DFT results

WS₂ (P6₃/mmc), 2H phase, sheared along [2-1-10] on (0001), remaining stresses zero / r2SCAN+rVV10 / shear component of the Cauchy stress at an imposed shear strain of 8.8%: 0.64 GPa / shear component of the Cauchy stress at an imposed shear strain of 10.5%: 0.54 GPa
Os (P6₃/mmc), shear plane (0001), shear direction [2-1-10], remaining stresses zero / RPBE (remark: past the first instability in r2SCAN) / shear component of the Cauchy stress at an imposed shear strain of 10.5%: 21.9 GPa / shear component of the Cauchy stress at an imposed shear strain of 12.2%: 23.5 GPa / shear component of the Cauchy stress at an imposed shear strain of 14%: 24.5 GPa / shear component of the Cauchy stress at an imposed shear strain of 15.4%: 24.7 GPa / shear component of the Cauchy stress at an imposed shear strain of 17.5%: 24.1 GPa / shear component of the Cauchy stress at an imposed shear strain of 21%: 20.2 GPa
Mo₅Si₃ (I4/mcm), W₅Si₃-type phase, under pure shear stress on (110) along [001] / DFT-r2SCAN / shear component of the Cauchy stress at an imposed shear strain of 21%: 17.4 GPa / shear component of the Cauchy stress at an imposed shear strain of 24.5%: 17.5 GPa / shear component of the Cauchy stress at an imposed shear strain of 26.3%: 17.6 GPa / shear component of the Cauchy stress at an imposed shear strain of 28%: 17.6 GPa / shear component of the Cauchy stress at an imposed shear strain of 28.9%: 17.3 GPa
CoSi (P2₁3), B20 structure, (001)[100] shear, other stresses relaxed / RPBE / shear component of the Cauchy stress at an imposed shear strain of 1.4%: 1.62 GPa / shear component of the Cauchy stress at an imposed shear strain of 3.5%: 4.03 GPa / shear component of the Cauchy stress at an imposed shear strain of 7%: 7.88 GPa / shear component of the Cauchy stress at an imposed shear strain of 10.5%: 11.3 GPa / shear component of the Cauchy stress at an imposed shear strain of 14%: 14.2 GPa / shear component of the Cauchy stress at an imposed shear strain of 17.5%: 15.9 GPa
Co (P6₃/mmc), shear plane (0001), shear direction [2-1-10], remaining stresses zero / DFT-r2SCAN / shear component of the Cauchy stress at an imposed shear strain of 1.4%: 1.29 GPa / shear component of the Cauchy stress at an imposed shear strain of 3.5%: 2.99 GPa / shear component of the Cauchy stress at an imposed shear strain of 7%: 5.07 GPa / shear component of the Cauchy stress at an imposed shear strain of 8.8%: 5.82 GPa / shear component of the Cauchy stress at an imposed shear strain of 10.5%: 6.20 GPa
SnO₂ (P4₂/mnm), rutile structure, shear on the (001) plane in the [010] direction, remaining stresses relaxed to zero / RPBE / shear component of the Cauchy stress at an imposed shear strain of 1.4%: 1.13 GPa / shear component of the Cauchy stress at an imposed shear strain of 3.5%: 2.82 GPa / shear component of the Cauchy stress at an imposed shear strain of 7%: 5.55 GPa / shear component of the Cauchy stress at an imposed shear strain of 10.5%: 8.17 GPa / shear component of the Cauchy stress at an imposed shear strain of 14%: 10.6 GPa / shear component of the Cauchy stress at an imposed shear strain of 17.5%: 12.8 GPa
ZrO₂ (P2₁/c), baddeleyite-type, a < b < c setting, β = 99°, relaxed (pure) shear on the (110)[001] slip system / DFT-r2SCAN / shear component of the Cauchy stress at an imposed shear strain of 1.4%: 1.12 GPa / shear component of the Cauchy stress at an imposed shear strain of 3.5%: 2.81 GPa / shear component of the Cauchy stress at an imposed shear strain of 7%: 5.57 GPa / shear component of the Cauchy stress at an imposed shear strain of 8.8%: 6.89 GPa / shear component of the Cauchy stress at an imposed shear strain of 10.5%: 8.15 GPa / shear component of the Cauchy stress at an imposed shear strain of 12.2%: 9.27 GPa
NiGe (Pnma), MnP-type cell with c > a > b, [100] shear loading on (010), otherwise stress-free / DFT-PBEsol / shear component of the Cauchy stress at an imposed shear strain of 16.7%: 13.8 GPa / shear component of the Cauchy stress at an imposed shear strain of 17.1%: 13.8 GPa / shear component of the Cauchy stress at an imposed shear strain of 17.5%: 13.7 GPa / shear component of the Cauchy stress at an imposed shear strain of 17.9%: 13.5 GPa / shear component of the Cauchy stress at an imposed shear strain of 18.4%: 13.2 GPa / shear component of the Cauchy stress at an imposed shear strain of 19.2%: 3.52 GPa
Si₃N₄ (P31c), α-Si₃N₄ structure type, shear on the (11-20) plane along [0001], all other stress components relaxed / DFT-PBEsol (remark: the indices depend on the axes' setting, which may be turned 180° about c from the usual one) / shear component of the Cauchy stress at an imposed shear strain of 1.4%: 1.70 GPa / shear component of the Cauchy stress at an imposed shear strain of 3.5%: 4.27 GPa / shear component of the Cauchy stress at an imposed shear strain of 7%: 8.52 GPa / shear component of the Cauchy stress at an imposed shear strain of 10.5%: 12.7 GPa / shear component of the Cauchy stress at an imposed shear strain of 14%: 16.7 GPa / shear component of the Cauchy stress at an imposed shear strain of 17.5%: 20.4 GPa
CuAl₂ (I4/mcm), C16 phase, pure shear stress on the (011) plane in the [11-1] direction / DFT-PBEsol / shear component of the Cauchy stress at an imposed shear strain of 1.4%: 0.71 GPa / shear component of the Cauchy stress at an imposed shear strain of 3.5%: 1.64 GPa / shear component of the Cauchy stress at an imposed shear strain of 7%: 2.66 GPa / shear component of the Cauchy stress at an imposed shear strain of 10.5%: 4.10 GPa / shear component of the Cauchy stress at an imposed shear strain of 14%: 6.22 GPa / shear component of the Cauchy stress at an imposed shear strain of 17.5%: 7.61 GPa
NbN (Fm-3m), shear plane (110), shear direction [001], remaining stresses zero / DFT-PBEsol (remark: in r2SCAN the structure is unstable, or nearly so, even before it's strained) / shear component of the Cauchy stress at an imposed shear strain of 17.5%: 11.6 GPa / shear component of the Cauchy stress at an imposed shear strain of 21%: 13.7 GPa / shear component of the Cauchy stress at an imposed shear strain of 24.5%: 17.1 GPa / shear component of the Cauchy stress at an imposed shear strain of 28%: 21.4 GPa / shear component of the Cauchy stress at an imposed shear strain of 31.5%: 27.0 GPa / shear component of the Cauchy stress at an imposed shear strain of 35%: 33.5 GPa
Cu (Fm-3m), shear plane (110), shear direction [001], remaining stresses zero / DFT-r2SCAN (remark: past the first instability in r2SCAN) / shear component of the Cauchy stress at an imposed shear strain of 17.5%: 13.7 GPa
TiSi₂ (P6₂22), C40 phase, pure shear stress on the (11-21) plane in the [-12-1-3] direction / DFT-r2SCAN / shear component of the Cauchy stress at an imposed shear strain of 1.4%: 1.72 GPa / shear component of the Cauchy stress at an imposed shear strain of 3.5%: 4.26 GPa / shear component of the Cauchy stress at an imposed shear strain of 7%: 8.17 GPa / shear component of the Cauchy stress at an imposed shear strain of 10.5%: 11.2 GPa / shear component of the Cauchy stress at an imposed shear strain of 14%: 13.1 GPa / shear component of the Cauchy stress at an imposed shear strain of 17.5%: 14.1 GPa
BAs (F-43m), shear plane (110), shear direction [1-10], remaining stresses zero / RPBE / shear component of the Cauchy stress at an imposed shear strain of 1.4%: 1.41 GPa / shear component of the Cauchy stress at an imposed shear strain of 3.5%: 3.50 GPa / shear component of the Cauchy stress at an imposed shear strain of 7%: 6.92 GPa / shear component of the Cauchy stress at an imposed shear strain of 10.5%: 10.2 GPa / shear component of the Cauchy stress at an imposed shear strain of 14%: 13.2 GPa / shear component of the Cauchy stress at an imposed shear strain of 17.5%: 15.6 GPa
ZnTe (F-43m), shear plane (111), shear direction [11-2], remaining stresses zero / DFT-r2SCAN / shear component of the Cauchy stress at an imposed shear strain of 21%: 2.72 GPa / shear component of the Cauchy stress at an imposed shear strain of 24.5%: 2.95 GPa / shear component of the Cauchy stress at an imposed shear strain of 28%: 3.13 GPa / shear component of the Cauchy stress at an imposed shear strain of 31.5%: 3.28 GPa / shear component of the Cauchy stress at an imposed shear strain of 35%: 3.42 GPa / shear component of the Cauchy stress at an imposed shear strain of 38.5%: 3.56 GPa
ZrN (Fm-3m), in shear on (111) along [-1-12], other stresses relaxed / DFT-PBEsol (remark: past the first instability in r2SCAN) / shear component of the Cauchy stress at an imposed shear strain of 21%: 27.5 GPa / shear component of the Cauchy stress at an imposed shear strain of 24.5%: 27.8 GPa / shear component of the Cauchy stress at an imposed shear strain of 28%: 27.0 GPa